Task: estimate the DFT-r2SCAN result for AlMgPdSc (F-43m).
Answer: states at the Fermi level 0.23 per eV per atom

Task: estimate the DFT-r2SCAN result for Y6Ru5Ga (Immm).
Answer: states at the Fermi level 0.34 per eV per atom

Task: estimate the DFT-r2SCAN result for Gd3OZr (Pm-3m).
Answer: states at the Fermi level 0.86 per eV per atom

Task: estimate the DFT-r2SCAN result for B2BaRh3 (P6/mmm).
Answer: states at the Fermi level 0.29 per eV per atom

Task: estimate the DFT-r2SCAN result for ThMg2 (Fd-3m).
Answer: states at the Fermi level 0.84 per eV per atom

Q: What does DFT-r2SCAN give for LaRhZr (P4/nmm)?
A: The states at the Fermi level is 0.97 per eV per atom.

Task: estimate the DFT-r2SCAN result for Ga8Ni3Y3 (Cm).
Answer: states at the Fermi level 0.44 per eV per atom

Q: What does DFT-r2SCAN give for NbPd2Zn (P4/mmm)?
A: The states at the Fermi level is 0.47 per eV per atom.